Simulation summary

[PBE0] WMoS3Se (space group P3m1), Fe substituting for Mo, 1 in 4: calculated occupied-unoccupied gap = 0.761 eV, total spin magnetic moment of the cell = 2 μB, largest single-site spin moment (m_max) = 3.048 μB
[HSEsol] rhombohedral aluminium carbide, neutral point defect V(C) (6-fold site), 49-atom supercell at +1.5% (0001) epitaxial strain: calculated occupied-unoccupied gap = 0.811 eV, total spin magnetic moment of the cell = 2 μB, largest single-site spin moment (m_max) = 0.051 μB
[PBE+D3] ordered AlP0.75As0.25 (space group Amm2), point defect Pb(Al) (next to 2 As and 2 P), 12.5% Pb-doped: calculated occupied-unoccupied gap = 0.000 eV
[PBE0] magnesium scandium selenide (space group I4_1/amd), point defect Cl(Se), on 1 of 16 sublattice sites: calculated occupied-unoccupied gap = 0.000 eV
[GGA-PBEsol] ordered BaTi0.5Zr0.5O3 (space group Fm-3m), point defect Sb(Zr), on 1 of 4 sublattice sites: calculated occupied-unoccupied gap = 0.000 eV
[r2SCAN meta-GGA] Sb3ScSe4Te2 (space group Cm), neutral point defect Sc(i), cell size N_atoms = 30: calculated occupied-unoccupied gap = 0.000 eV
[PBE+D3(BJ)] ordered AlTe0.25Se0.25S0.5 (space group P3m1), point defect Zn(Al) (site 3 of 4), on 1 of 16 sublattice sites (remark: doubtful: the moment doesn't fit the electron count, so bands are partly filled on this k-mesh): calculated occupied-unoccupied gap = 0.000 eV
[PBE+D3(BJ)] ordered CuIn0.5Ga0.5Se2 (space group I-4), point defect Sn(Ga), on 1 of 4 sublattice sites: calculated occupied-unoccupied gap = 0.000 eV
[r2SCAN meta-GGA] AlAs2In2Sb (space group P3m1), point defect Si(Al), on 1 of 4 sublattice sites: calculated occupied-unoccupied gap = 0.000 eV
[r2SCAN meta-GGA] ordered MoS1.5Se0.5 (space group P3m1), neutral point defect Mo(i), cell size N_atoms = 24 (remark: doubtful: the moment doesn't fit the electron count, so bands are partly filled on this k-mesh): calculated occupied-unoccupied gap = 0.000 eV
[HSE06 hybrid DFT] Na4CuPdF8 (space group P-1): calculated occupied-unoccupied gap = 3.562 eV, largest single-site spin moment (m_max) = 0.811 μB
[GGA-PBEsol] tungstic oxide (space group P4/nmm), neutral point defect Cu(i), cell size N_atoms = 32: calculated occupied-unoccupied gap = 0.000 eV
[rVV10] PdSSe (space group P2_1/c), neutral point defect V(S), cell size N_atoms = 24: calculated occupied-unoccupied gap = 0.000 eV
[GGA-PBEsol] AlN6Sc5 (space group C2/m): calculated occupied-unoccupied gap = 0.092 eV
[HSE06 hybrid DFT] boron monophosphide (space group P6_3/mmc), neutral point defect V(P), cell size N_atoms = 48 (remark: doubtful: the step to a band edge, which was taken from another method's bands, may not hold here): calculated occupied-unoccupied gap = 0.000 eV
[SCC-DFTB+LJ (tight binding)] C, N substituting for C in a sheet, under +1.5% of biaxial strain in its plane, 3.12% N: calculated occupied-unoccupied gap = 0.000 eV
[PBE0] ReSTe (space group I-4m2), neutral S vacancy, 24-atom cell (remark: doubtful: the step to a band edge, which was taken from another method's bands, may not hold here): calculated occupied-unoccupied gap = 0.000 eV
[r2SCAN meta-GGA] Al3AsNP (space group P3m1), point defect Si(P), on 1 of 4 sublattice sites: calculated occupied-unoccupied gap = 0.000 eV
[HSEsol] tungsten disulphide, point defect P(S) in a sheet, on 1 of 24 sublattice sites (remark: doubtful: the step to a band edge, which was taken from another method's bands, may not hold here): calculated occupied-unoccupied gap = 0.282 eV
[r2SCANh] ordered NaLiTe0.5Se0.5 (space group R3m), neutral point defect V(Se), cell size N_atoms = 24: calculated occupied-unoccupied gap = 1.304 eV
[GFN1-xTB (tight binding)] GeSi2 (space group P-3m1), point defect Ga(Si) (next to 1 Ge and 3 Si), biaxially strained by -1.2% in the (0001) plane ({111} in cubic notation), substituted fraction 1/36: calculated occupied-unoccupied gap = 0.000 eV
[WC] ordered SnSe0.25Te0.75 (space group C2/m): calculated occupied-unoccupied gap = 0.000 eV
[HSE06 hybrid DFT] AlGa3In2N6 (space group Pm), neutral point defect V(Ga) (site 2 of 3), cell size N_atoms = 24: calculated occupied-unoccupied gap = 0.888 eV, total spin magnetic moment of the cell = 3 μB, largest single-site spin moment (m_max) = 0.578 μB
[GGA-PBE] delafossite CuO2Rh (space group R-3m), neutral point defect V(Cu), 28-atom supercell at +3% (0001) epitaxial strain: calculated occupied-unoccupied gap = 0.000 eV
[GGA-PBEsol] Li2MnN2 (space group P-3m1), neutral Mn vacancy, 45-atom cell: calculated occupied-unoccupied gap = 0.000 eV
[r2SCAN0] Ga4TeSe3 (space group P3m1), Si substituting for Ga (site 4 of 4), 25% Si (remark: doubtful: the step to a band edge, which was taken from another method's bands, may not hold here): calculated occupied-unoccupied gap = 0.000 eV
[DFT-LDA] cadmium thiochromite (space group I4_1/amd) (remark: doubtful: the moment doesn't fit the electron count, so bands are partly filled on this k-mesh): calculated occupied-unoccupied gap = 0.000 eV
[GGA-PBEsol] ordered HfSiSe0.5S0.5 (space group P4mm): calculated occupied-unoccupied gap = 0.000 eV
[GGA-PBE] Al3AsB3P5 (space group Pmm2), neutral point defect V(P) (site 2 of 3), cell size N_atoms = 24 (remark: doubtful: the moment doesn't fit the electron count, so bands are partly filled on this k-mesh): calculated occupied-unoccupied gap = 0.000 eV
[GGA-PBE] ordered Si0.5Ge0.375Sn0.125 (space group Cm), neutral point defect V(Sn), cell size N_atoms = 32: calculated occupied-unoccupied gap = 0.000 eV
[GGA-PBE] ordered Y3Sc0.5Al0.5N4 (space group C2/m), point defect C(N) (site 3 of 4), 12.5% C-doped: calculated occupied-unoccupied gap = 0.000 eV
[DFT-LDA] nitratine (nitrate of soda), point defect F(O), 8.33% F-doped: calculated occupied-unoccupied gap = 0.669 eV